1. monoclinic Br₆K₂Sn: r2SCAN energy per atom referenced to the Fm3̄m structure -16.37 meV per atom
2. monoclinic Cl₆K₂Sn (space group P2₁/c): SCAN (remark: doubtful: it includes the strain energy of another functional's geometry) energy per atom referenced to the Fm3̄m structure -7.90 meV per atom